We ran r2SCAN+SOC on NbMo4Pt2Cu (space group P-4m2) and found that its density of states within about 0.2 eV of the Fermi level is 0.723 states/eV per atom. We ran v2-sregTM on Si<sub>4</sub>GeSn<sub>3</sub> (space group Cm, monoclinic) (ε_[100] = -3%, uniaxial) and found that its density of states within about 0.2 eV of the Fermi level is 0.030 states/eV per atom. When TiMo4Al3 (space group I4/mmm) (on the lattice of TiCu4Al3) is calculated with AM05, the density of states within about 0.2 eV of the Fermi level is 1.046 states/eV per atom. When In<sub>2</sub>N (space group R-3m, rhombohedral) is calculated with vdW-DF-cx, the density of states within about 0.2 eV of the Fermi level is 0.263 states/eV per atom. We ran optB88-vdW on CaPdGa2Pb (space group I4mm) and found that its density of states within about 0.2 eV of the Fermi level is 0.384 states/eV per atom. When La<sub>2</sub>YMg (space group Pmmm, orthorhombic) is calculated with PBEsol, the density of states within about 0.2 eV of the Fermi level is 1.221 states/eV per atom, the mean Fermi velocity is 2.491 10⁵ m/s, the shear modulus (Hill average) is 18.08 GPa, the Young's modulus (Hill average) is 45.92 GPa, the Drude plasma energy (mean over directions) is 3.228 eV and the resistivity times mean free path, ρλ (mean over directions) is 17.90 10⁻¹⁶ Ω m². When MoVIr<sub>2</sub> (space group P4/mmm, tetragonal) (in the unit cell of NbVIr<sub>2</sub>) is calculated with TM, the density of states within about 0.2 eV of the Fermi level is 0.898 states/eV per atom and the mean Fermi velocity is 4.156 10⁵ m/s. We ran rev-vdW-DF2 on Heusler ScPd<sub>2</sub>Sn (space group Fm-3m, cubic) (ε_[001] = +2%, uniaxial) and found that its density of states within about 0.2 eV of the Fermi level is 0.513 states/eV per atom, its mean Fermi velocity is 4.793 10⁵ m/s, its energy relative to the unstrained cell is 0.687 meV/atom and its uniaxial stress, positive in tension is 0.590 GPa. We ran r2SCAN on Sn<sub>3</sub>Si<sub>2</sub> (space group Imm2, orthorhombic) and found that its density of states within about 0.2 eV of the Fermi level is 0.038 states/eV per atom. When hexagonal diamond Sn (space group P63/mmc) (-1% biaxial strain in the (0001) plane) is calculated with PBEsol+SOC, the density of states within about 0.2 eV of the Fermi level is 0.076 states/eV per atom. When tungsten diboride (space group Pmmn, orthorhombic) is calculated with r2SCAN+rVV10, the density of states within about 0.2 eV of the Fermi level is 0.149 states/eV per atom. When MoRuIrO6 (space group P3m1) is calculated with mBEEF, the density of states within about 0.2 eV of the Fermi level is 0.248 states/eV per atom, the spin polarisation near the Fermi level is 7.03 % and the largest spin moment on one atom is 1.790 μB. We ran PBEsol on Si<sub>2</sub>Ge<sub>3</sub>C (space group Imm2, orthorhombic) (biaxially strained by +0.5% in the (001) plane) and found that its density of states within about 0.2 eV of the Fermi level is 0.049 states/eV per atom, its energy relative to the unstrained cell is 0.478 meV/atom and its mean in-plane stress, positive in tension is 0.874 GPa. When Y4AgCd (space group P4/mmm) (on the lattice of Y4AgIn) is calculated with SCAN+rVV10, the density of states within about 0.2 eV of the Fermi level is 1.579 states/eV per atom. We ran PBEsol on AuIn (space group P21/m) and found that its density of states within about 0.2 eV of the Fermi level is 0.286 states/eV per atom, its mean Fermi velocity is 11.25 10⁵ m/s, its Drude plasma energy (mean over directions) is 7.639 eV and its resistivity times mean free path, ρλ (mean over directions) is 10.76 10⁻¹⁶ Ω m². When AgBrCl (space group P2<sub>1</sub>/m, monoclinic) is calculated with vdW-DF-C09, the density of states within about 0.2 eV of the Fermi level is 0.794 states/eV per atom, the shear modulus (Hill average) is 7.93 GPa, the Young's modulus (Hill average) is 21.55 GPa and the Poisson's ratio (Hill average) is 0.359.